First-principles data

## C₁₂H₁₂CdCl₂N₂O₂ (P-1), vacant carbon site (VC), atomic position 2i: 0.41, 0.83, 0.52
r2SCAN+rVV10 with HSE06 band edges results
(0/+1) donor level above the valence band: 0.28 eV
(0/+1) donor level below the conduction band: 3.37 eV

## monoclinic HfO₂, magnesium–nitrogen defect pair (MgHf–NO)
HSE06 hybrid DFT results
remark: the host may rearrange around Mg_Hf–N_O(+5); Mg_Hf–N_O(+5) may not be converged; Mg_Hf–N_O(+3) has rearranged away from the named sites
(+3/+5) transition level above the valence band: 0.27 eV
(+3/+5) transition level below the conduction band: 5.42 eV

## Bi3GaS6 (Cmc21), Mg on Ga's site
r2SCAN+rVV10 with HSE06 band edges results
(-1/+1) transition level above the valence band: 0.87 eV
(-1/+1) transition level below the conduction band: 1.27 eV

## Ag2BiO3 (Pnn2), Cl on O's site, site 4c at 0.11 0.71 0.51
r2SCAN with HSE06 band edges results
remark: further charges may be stable
(-1/+1) transition level above the valence band: 0.77 eV
(-1/+1) transition level below the conduction band: 0.82 eV

## GaN₄PZn₂ (I-4), manganese at the zinc position (MnZn), 2a (0, 0, 0)
HSE06 hybrid DFT results
(0/+1) donor level above the valence band: 0.51 eV
(0/+1) donor level below the conduction band: 3.37 eV

## Cd4Te3S (Pmn21), F on Te's site, site 2a at 0 0.16 0.62
r2SCAN+rVV10 with HSE06 band edges results
(-1/+1) transition level above the valence band: 1.22 eV
(-1/+1) transition level below the conduction band: 0.42 eV

## O₅PdSr₂Zn (Cmc2₁), vacant zinc site (VZn)
r2SCAN with HSE06 band edges results
(+1/+2) double donor level above the valence band: 0.32 eV
(+1/+2) double donor level below the conduction band: 1.60 eV
(0/+1) donor level above the valence band: 0.82 eV
(0/+1) donor level below the conduction band: 1.10 eV
(-1/0) acceptor level above the valence band: 0.91 eV
(-1/0) acceptor level below the conduction band: 1.01 eV

## 3R-MoSe₂ (R3m), rhenium at the molybdenum position (ReMo)
r2SCAN+rVV10 with HSE06 band edges results
(0/+1) donor level above the valence band: 1.24 eV
(0/+1) donor level below the conduction band: 0.17 eV

## HgMgTe₂ (I-42d), mercury on the magnesium site (HgMg)
DD-RSH-CAM results
(0/+2) transition level above the valence band: 0.11 eV
(0/+2) transition level below the conduction band: 1.91 eV

## monoclinic O₂Zr (P2₁/c), hafnium–oxygen defect pair (Hf_Zr–Oᵢ)
PBE0 results
(0/+2) transition level above the valence band: 1.37 eV
(-2/0) transition level above the valence band: 2.85 eV

## Na₃O₃Sb (I-43m), vacant antimony site (VSb)
r2SCAN with HSE06 band edges results
remark: further charges may be stable
(-3/-2) triple acceptor level above the valence band: 3.32 eV
(-3/-2) triple acceptor level below the conduction band: 0.76 eV

## Hf3ZrO8 (P1), interstitial H
r2SCAN with HSE06 band edges results
(-1/+1) transition level above the valence band: 3.86 eV
(-1/+1) transition level below the conduction band: 1.92 eV

## AgInSTe (Cc), vacant tellurium site (VTe)
HSE06 hybrid DFT results
(0/+2) transition level above the valence band: 0.32 eV
(0/+2) transition level below the conduction band: 0.83 eV

## hafnon (HfO₄Si), hafnium–oxygen divacancy (VHf–VO)
PBE0 results
(-2/0) transition level above the valence band: 2.11 eV
(-3/-2) triple acceptor level above the valence band: 5.16 eV

## BaTe2O6 (Cmcm), Ba vacancy
r2SCAN with HSE06 band edges results
remark: further charges may be stable
(-2/-1) double acceptor level above the valence band: 1.03 eV
(-2/-1) double acceptor level below the conduction band: 2.30 eV

## AgIn3P2Se2 (P-4m2), In on Ag's site
r2SCAN+rVV10 with HSE06 band edges results
remark: further charges may be stable
(+1/+2) double donor level above the valence band: 0.90 eV
(+1/+2) double donor level below the conduction band: 0.04 eV
(0/+1) donor level above the valence band: 0.93 eV
(0/+1) donor level below the conduction band: 0.01 eV

## CdPSbSn (Cc), tin on the cadmium site (SnCd)
HSE06 hybrid DFT results
(+1/+2) double donor level above the valence band: 0.57 eV
(+1/+2) double donor level below the conduction band: 0.02 eV
(0/+1) donor level above the valence band: 0.59 eV
(0/+1) donor level below the conduction band: 0.00 eV

## CuMg2AlSe4 (I-42m), Mg on Al's site
HSE06 hybrid DFT results
remark: further charges may be stable
(-1/0) acceptor level above the valence band: 0.45 eV
(-1/0) acceptor level below the conduction band: 2.27 eV

## wolframite-type InNbO₄, chlorine at the oxygen position (ClO), at (x, y, z) = (0.24, 0.12, 0.6), Wyckoff 4g
HSE06 hybrid DFT results
(0/+1) donor level above the valence band: 4.02 eV
(0/+1) donor level below the conduction band: 0.85 eV
(-1/0) acceptor level above the valence band: 4.21 eV
(-1/0) acceptor level below the conduction band: 0.67 eV

## cubic In₂O₃, gallium–fluorine defect pair (Ga_In–Fᵢ)
PBE0 results
remark: Ga_In–F_i(+1) can rearrange into a lower defect; Ga_In–F_i(+1) is lower with its parts further apart; Ga_In–F_i can rearrange into a lower defect
(0/+1) donor level above the valence band: 0.64 eV

## maricite-type AgMgO₄V, nickel at the magnesium position (Ni_Mg)
DD-RSH-CAM results
remark: further charges may be stable
(0/+1) donor level above the valence band: 0.22 eV
(0/+1) donor level below the conduction band: 5.02 eV

## yavapaiite-type BaGeO₈P₂ (C2/m), fluorine at the oxygen position (FO), atomic position 4i: 0.32, 0, 0.88
r2SCAN with HSE06 band edges results
(-1/+1) transition level above the valence band: 4.28 eV
(-1/+1) transition level below the conduction band: 2.26 eV

## alpha-AlCl₄Cu, chlorine self-interstitial (Clᵢ)
HSE06 hybrid DFT results
remark: further charges may be stable
(-1/0) acceptor level above the valence band: 1.47 eV
(-1/0) acceptor level below the conduction band: 3.02 eV

## BaCuFS (P4/nmm), vacant fluorine site (VF)
DD-RSH-CAM results
(0/+1) donor level above the valence band: 2.60 eV
(0/+1) donor level below the conduction band: 1.15 eV